the reaction RuF5* → RuF4* + F* on Ru/Si-terminated CsCl-type RuSi(110) precovered with 7.2 CH3 per nm² (0.97 nm² cell) was studied in optB88-vdW//rev-vdW-DF2 (remark: the same calculation in rev-vdW-DF2 missed its lab check on clean surfaces' barriers; the saddle has no imaginary mode on a rigid slab; the surface itself rearranges; the layer rearranges into a higher form than its reference, and a lower one may exist; the saddle is mainly another motion than the bond's breaking), where its saddle-point energy with respect to the gaseous reactant equals -2.44 eV and its change in transition-state energy from the clean surface, with both energies relative to the gas equals 1.34 eV.
the reaction (CH3)2NNH2* → N(CH3)2* + NH2* on Ru(0001) precovered with 9.8 O per nm² (1.02 nm² cell) was studied in r2SCAN+rVV10//rev-vdW-DF2 (remark: the same calculation in rev-vdW-DF2 missed its lab check on clean surfaces' barriers; any barrier to entering the layer is left out), where its saddle-point energy with respect to the gaseous reactant equals -1.52 eV.
the reaction HI* → H* + I* on Mo(110) precovered with 2.7 CH2CHCH2 per nm² (1.12 nm² cell) was studied in RPBE//rev-vdW-DF2 (remark: any barrier to entering the layer is left out), where its saddle-point energy with respect to the gaseous reactant equals 0.26 eV.
Within rev-vdW-DF2, the reaction TiI4* → TiI3* + I* on Al-terminated γ-TiAl(110) precovered with 8.8 CH3 per nm² (1.37 nm² cell) (remark: this method missed its lab check on clean surfaces' barriers; the layer has a lower arrangement that the search missed; the surface itself rearranges; counts from the reactant's rearranged layer; the search may have missed a lower arrangement of the layer; may include a further rebuilding of the surface; the layer is metastable; any barrier to entering the layer is left out; DFT didn't follow the whole path) is found to have a saddle-point energy with respect to the gaseous reactant of -0.24 eV.
the reaction Si2H6* → 2 SiH3* on Si-terminated IrSi(011) (axes b < a < c) precovered with 2.5 CH2CHCH2 per nm² (in-plane cell area 1.57 nm²) was studied in optB88-vdW//rev-vdW-DF2 (remark: the same calculation in rev-vdW-DF2 missed its lab check on clean surfaces' barriers; the path may rise further; any barrier to entering the layer is left out; only an estimate, as no saddle converged), where its saddle-point energy with respect to the gaseous reactant equals -0.08 eV.
SiH$_{3}$Cl* → SiH$_{2}$Cl* + H* on the Si-terminated CoSi$_{2}$(111) surface with 1.3 iPr-amd/nm² preadsorbed (1.49 nm² cell, iPr-amd: N,N'-diisopropylacetamidinate) was studied in RPBE//rev-vdW-DF2 (remark: any barrier to entering the layer is left out; DFT didn't follow the whole path), where its saddle-point energy with respect to the gaseous reactant equals 1.45 eV.
Within r2SCAN+rVV10//rev-vdW-DF2, the reaction Rh(MeCp)(chd)* → Rh(cyclo[C(CH2)CHCHCHCH])(chd)* + H* on Rh(211) precovered with 1.7 (MeCp) per nm² (1.78 nm² cell, chd: 1,3-cyclohexadiene) (remark: the same calculation in rev-vdW-DF2 missed its lab check on clean surfaces' barriers; the layer has a lower arrangement that the search missed; the slab's lower magnetic state isn't used) is found to have a saddle-point energy with respect to the gaseous reactant of -2.40 eV and a change in transition-state energy from the clean surface, with both energies relative to the gas of 0.87 eV.
Within rev-vdW-DF2, the reaction Si3H8* → SiH3SiHSiH3* + H* on Si-terminated tetragonal WSi2(112) precovered with 14.5 F per nm² (1.24 nm² cell) (remark: this method missed its lab check on clean surfaces' barriers; the layer has a lower arrangement that the search missed; the surface itself rearranges; counts from the reactant's rearranged layer; the top may be too high, as its layer is in a higher form than the reactant's; may include a further rebuilding of the surface) is found to have a saddle-point energy with respect to the gaseous reactant of 0.33 eV and a change in transition-state energy from the clean surface, with both energies relative to the gas of 0.56 eV.
the reaction Ti(CH3)2Cp2* → Ti(cyclo[CCHCHCHCH])(CH3)2(Cp)* + H* on Si-terminated C54-TiSi2(111) precovered with 7.7 CH3 per nm² (1.82 nm² cell) was studied in RPBE//rev-vdW-DF2 (remark: the surface itself rearranges), where its saddle-point energy with respect to the gaseous reactant equals 4.20 eV.
Within rev-vdW-DF2, Ir(CH$_{2}$CHCH$_{2}$)$_{3}$* dissociation to Ir(CH$_{2}$CHCH$_{2}$)$_{2}$(CH$_{2}$CCH$_{2}$)* + H* on H/Ir(211) with an initial coverage of 5.5 H atoms/nm² (in-plane cell area 1.82 nm²) (remark: this method missed its lab check on clean surfaces' barriers; any barrier to entering the layer is left out) is found to have a saddle-point energy with respect to the gaseous reactant of -2.94 eV.
Al(CH$_{3}$CH(CH$_{2}$)CH$_{3}$)2(C5H5)_ads → Al(CH$_{3}$CH(CH$_{2}$)CH$_{3}$)2_ads + C5H5_ads on the Al-terminated NiAl (100) surface was studied in optB88-vdW//rev-vdW-DF2 (remark: the same calculation in rev-vdW-DF2 missed its lab check; the barrier may be far too high, as the path may not begin at the reactant's lowest pose; the path may not begin at the reactant's pose), where its saddle-point energy with respect to the gaseous reactant equals -1.75 eV.
Within RPBE//rev-vdW-DF2, the Si$_{2}$Cl$_{6}$* → SiCl$_{2}$SiCl$_{3}$* + Cl* elementary reaction on Si-terminated NbSi$_{2}$ ((10$\bar{1}$2) facet) with an Cl precoverage of 7.8 per nm² (in-plane cell area 1.53 nm²) (remark: the surface itself rearranges; counts from the reactant's rearranged layer; only an estimate, as no saddle converged) is found to have a saddle-point energy with respect to the gaseous reactant of 3.97 eV.
AlI$_{3}$(ads) → AlI$_{2}$(ads) + I(ads) on Al$_{3}$Ta(110) (Al termination, Br precoverage 7.2 nm⁻²) (in-plane cell area 1.4 nm²) was studied in RPBE//rev-vdW-DF2 (remark: the layer has a lower arrangement that the search missed; the surface itself rearranges; counts from the reactant's rearranged layer; may include a further rebuilding of the surface; any barrier to entering the layer is left out), where its saddle-point energy with respect to the gaseous reactant equals 0.85 eV.
the reaction Si2H6* → SiH3SiH2* + H* on Si-terminated TaSi2(10-12) precovered with 7.9 CH3 per nm² (1.53 nm² cell) was studied in optB88-vdW//rev-vdW-DF2 (remark: the same calculation in rev-vdW-DF2 missed its lab check on clean surfaces' barriers; the layer has a lower arrangement that the search missed; the layer rearranges into a higher form than its reference, and a lower one may exist; the barrier may be too low, as DFT didn't follow the whole path; any barrier to entering the layer is left out), where its saddle-point energy with respect to the gaseous reactant equals 0.09 eV.
loss of PF$_{3}$ from adsorbed RuH$_{2}$(PF$_{3}$)$_{4}$, giving RuH$_{2}$(PF$_{3}$)$_{3}$* and PF$_{3}$*, on Al-terminated RuAl(100) already carrying 1.9 CH$_{3}$CH(CH$_{2}$)CH$_{3}$ per nm² (in-plane cell area 1.61 nm²) was studied in r2SCAN+rVV10//rev-vdW-DF2 (remark: the same calculation in rev-vdW-DF2 missed its lab check on clean surfaces' barriers; any barrier to entering the layer is left out; further bonds break past the saddle), where its saddle-point energy with respect to the gaseous reactant equals -0.12 eV.
cleavage of the Al–EtCp bond in adsorbed Al(CH$_{3}$CH(CH$_{2}$)CH$_{3}$)2(EtCp) to give Al(CH$_{3}$CH(CH$_{2}$)CH$_{3}$)2* + EtCp* on Ni$_{2}$Al$_{3}$(10$\bar{1}$1), Al-terminated was studied in RPBE//rev-vdW-DF2 (remark: the top lies below the separated reactants or products), where its saddle-point energy with respect to the gaseous reactant equals -0.25 eV.
Si$_{3}$H$_{8}$* → SiH$_{3}$SiHSiH$_{3}$* + H* on Si-terminated HfSi(210) (b < c < a) was studied in RPBE//rev-vdW-DF2 (remark: the barrier may be too low, as DFT didn't follow the whole path), where its saddle-point energy with respect to the gaseous reactant equals -0.41 eV.
Within rev-vdW-DF2, the reaction Ni(dmap)2* → Ni(dmap)* + dmap* on Ni/Si-terminated NiSi(111) precovered with 3.9 I per nm² (1.54 nm² cell, dmap: 1-dimethylamino-2-propoxide) (remark: this method missed its lab check on clean surfaces' barriers; any barrier to entering the layer is left out) is found to have a saddle-point energy with respect to the gaseous reactant of -3.43 eV.
the reaction Si2H6* → SiH3SiH2* + H* on Si-terminated tetragonal MoSi2(112) precovered with 9.7 CO per nm² (1.24 nm² cell) was studied in optB88-vdW//rev-vdW-DF2 (remark: the same calculation in rev-vdW-DF2 missed its lab check on clean surfaces' barriers; the layer has a lower arrangement that the search missed; the surface itself rearranges; the layer rearranges into a higher form than its reference, and a lower one may exist; may include a further rebuilding of the surface; a lower path may have been missed; any barrier to entering the layer is left out; the top lies below the separated reactants or products), where its saddle-point energy with respect to the gaseous reactant equals -0.14 eV.
Within RPBE//rev-vdW-DF2, the SiH$_{3}$SiHSiH$_{3}$–H bond-breaking step Si$_{3}$H$_{8}$* → SiH$_{3}$SiHSiH$_{3}$* + H* on Si-terminated NiSi$_{2}$(111) with 1.7 PF$_{3}$ nm⁻² preadsorbed (in-plane cell area 1.15 nm²) is found to have a saddle-point energy with respect to the gaseous reactant of 1.03 eV.
Within RPBE//rev-vdW-DF2, the decomposition of Al(CH$_{3}$)$_{2}$Cl* to Al(CH$_{3}$)Cl* + CH$_{3}$* on the (110) face of IrAl terminated by both aluminum and iridium and carrying 3.9 Al adatoms per square nanometer (in-plane cell area 1.02 nm²) (remark: the saddle is mainly another motion than the bond's breaking; further bonds break past the saddle) is found to have a saddle-point energy with respect to the gaseous reactant of -0.67 eV.
the reaction Cu(P(CH3)3)(acac)* → Cu(P(CH3)3)* + acac* on Al-terminated θ-CuAl2(001) precovered with 15.9 Al per nm² (1.83 nm² cell, acac: acetylacetonate) was studied in r2SCAN+rVV10//rev-vdW-DF2 (remark: the same calculation in rev-vdW-DF2 missed its lab check on clean surfaces' barriers; the saddle has no imaginary mode on a rigid slab), where its saddle-point energy with respect to the gaseous reactant equals -3.04 eV.